Calculated properties

wurtzite magnesium sulfide, (11$\bar{2}$0) surface plane, 14.1 Å film
functional: r²SCAN+D4
ionization energy: 6.77 eV

Sr$_2$Bi$_2$O$_2$Se$_3$ (space group C2/m), (010) surface plane, 8.1 Å film
functional: HSE12
ionization energy: 5.08 eV

HgZn$_2$S$_3$ (space group P3m1), (11$\bar{2}$0) surface plane, 7.8 Å film
functional: DFT-LDA
ionization energy: 5.98 eV

VSn$_2$S$_2$Se$_4$ (space group Cm), freestanding sheet, 1 layer
functional: HSE06+D3(BJ)
remark: doubtful
ionization energy: 6.07 eV